Simulation summary

MACE-MPA-0 (machine-learned potential) predicts that ordered Ba<sub>0.5</sub>Sr<sub>0.5</sub>ZrO<sub>3</sub> (space group Pmm2) has a Voigt–Reuss–Hill shear modulus of 73.70 GPa, an isotropic Young's modulus in the Voigt–Reuss–Hill (VRH) scheme of 188.6 GPa, a Poisson's ratio ν<sub>H</sub> in the Hill approximation of 0.280, a longitudinal sound velocity v<sub>l</sub> (polycrystalline) of 6.604 km/s, a transverse sound velocity v<sub>t</sub> of the polycrystalline aggregate of 3.654 km/s and a Debye temperature derived from elastic moduli of 489.9 K.
DFT-LDA gives B33 ZrNi (space group Cmcm) (at 10 gigapascals) a computed energy gap of 0.00 eV. In the lab, ZrNi (CrB type, Cmcm) at ambient pressure shows a band gap of 0 eV (a metal, no gap).
RPBE predicts that SnZrO<sub>3</sub> (space group Pm-3m) (starting from the Pm-3m structure) has a heat of formation of -2.18 eV atom⁻¹.
GLLB-SC predicts that AlB<sub>3</sub>N<sub>4</sub> (space group Pmm2) (at 1.5 gigapascals) has a CBM effective mass of 0.81 mₑ.
optB88-vdW predicts that RbYAl8 (space group C2/m) (+1.5% biaxial strain in the (010) plane, other dimensions held) (remark: doubtful) has a density of states N(E) averaged over approximately E<sub>F</sub> ± 0.2 eV of 0.269 states/eV per atom.
GFN1-xTB (tight binding) gives In<sub>3</sub>P<sub>2</sub>As (space group Imm2) a Voigt–Reuss–Hill shear modulus of 21.43 GPa, an isotropic Young's modulus in the Voigt–Reuss–Hill (VRH) scheme of 57.69 GPa, a Poisson's ratio ν<sub>H</sub> in the Hill approximation of 0.346, a theoretical Vickers hardness (H<sub>v</sub>, empirical model) of 3.237 GPa, a longitudinal sound velocity v<sub>l</sub> (polycrystalline) of 4.293 km/s and a transverse sound velocity v<sub>t</sub> of the polycrystalline aggregate of 2.085 km/s.
HSE06@PBE predicts that TaSbO<sub>5</sub> (space group P2/m) has a computed energy gap of 2.70 eV.
SevenNet-0+D3(BJ) (machine-learned potential) predicts that MgZnIr4O8 (space group F-43m) has a lowest zone-center optical phonon frequency (negative if imaginary) of -58.64 1/cm.
PET-OMAD-S (machine-learned potential) gives a 2D slab of ordered TiS<sub>0.5</sub>Se<sub>1.5</sub> (-0.75% in-plane uniaxial strain perpendicular to the shortest lattice vector) a strain energy E<sub>s</sub> of 0.336 meV/atom and a 2D uniaxial stress σ (positive in tension) of -0.431 N/m.
PBEsol+D3 gives hcp gold (under biaxial strain of +0.5% in the (11-20) plane) (remark: doubtful) a density of states N(E) averaged over approximately E<sub>F</sub> ± 0.2 eV of 0.315 states/eV per atom.
DFT (r2SCAN) gives ScInAlN3 (space group P3m1) (+0.75% uniaxial strain along [11-20]) a computed direct gap E<sub>g</sub>,dir of 2.188 eV.
DFT (PBEsol) gives zinc-blende ZnS (space group F-43m) a computed direct gap E<sub>g</sub>,dir of 2.083 eV. Experimentally, it has a band gap of 3.68 eV (cubic, 298 K).